Computed values

1. monoclinic nickel diphosphide in C2/c, +3% biaxial strain in the (010) plane: r2SCAN meta-GGA longest distance from P to its first shell of neighbours 2.251 Å, strain normal to the (010) plane -1.061 %
2. wurtzite-derived Mg<sub>2</sub>PN<sub>3</sub>: r2SCAN meta-GGA longest distance from P to its first shell of neighbours 1.694 Å
3. orthorhombic Al<sub>2</sub>Ga<sub>2</sub>N<sub>3</sub>P in Cmm2, +1.5% biaxial strain in the (001) plane: r2SCAN meta-GGA longest distance from P to its first shell of neighbours 2.233 Å, strain normal to the (001) plane -1.593 %
4. orthorhombic Ga<sub>2</sub>BN<sub>2</sub>P in Imm2, +1% uniaxial strain along [001]: r2SCAN meta-GGA longest distance from P to its first shell of neighbours 1.992 Å, mean transverse strain -0.281 %
5. monoclinic Ti<sub>4</sub>PAsBiSb in P2/m, +1.5% biaxial strain in the (001) plane: r2SCAN meta-GGA longest distance from P to its first shell of neighbours 2.447 Å, strain normal to the (001) plane -1.386 %
6. triclinic Ge<sub>4</sub>RuP<sub>4</sub> in P1: HSE06 hybrid DFT longest distance from P to its first shell of neighbours 2.396 Å
7. monoclinic GaIn<sub>2</sub>Cd<sub>3</sub>P<sub>3</sub>Se<sub>3</sub> in Cm, -0.8% biaxial strain in the (010) plane: HSE06 hybrid DFT longest distance from P to its first shell of neighbours 2.573 Å, strain normal to the (010) plane 0.624 %
8. monoclinic Ca<sub>5</sub>SrP<sub>3</sub>At<sub>3</sub> in Cm, at 3 GPa: r2SCAN meta-GGA longest distance from P to its first shell of neighbours 2.945 Å, change in volume -7.252 %
9. orthorhombic Al<sub>2</sub>InNP<sub>2</sub> in Imm2, +3% biaxial strain in the (001) plane: r2SCAN meta-GGA longest distance from P to its first shell of neighbours 2.547 Å, strain normal to the (001) plane -3.499 %
10. AlB2PAs2 in Imm2: r2SCAN meta-GGA longest distance from P to its first shell of neighbours 1.981 Å
11. AlGaNP in P1: r2SCAN meta-GGA longest distance from P to its first shell of neighbours 2.357 Å
12. monoclinic ordered InP<sub>0.8</sub>Sb<sub>0.2</sub> in Cm, +3% uniaxial strain along [100]: r2SCAN meta-GGA longest distance from P to its first shell of neighbours 2.623 Å, mean transverse strain -0.679 %
13. monoclinic ordered CsK<sub>0.5</sub>Rb<sub>0.5</sub>AuP in Pm, at 4 GPa: HSE06 hybrid DFT longest distance from P to its first shell of neighbours 2.391 Å, change in volume -13.67 %
14. CoPS in Pmn21, +1% uniaxial strain along [100]: HSE06 hybrid DFT longest distance from P to its first shell of neighbours 2.236 Å, mean transverse strain -0.195 %
15. orthorhombic Al<sub>3</sub>PAs<sub>2</sub> in Imm2, -1.5% biaxial strain in the (001) plane: r2SCAN meta-GGA longest distance from P to its first shell of neighbours 2.378 Å, strain normal to the (001) plane 1.421 %
16. BaP3 in C2/m, +1% biaxial strain in the (100) plane: r2SCAN meta-GGA longest distance from P to its first shell of neighbours 2.231 Å, strain normal to the (100) plane -0.836 %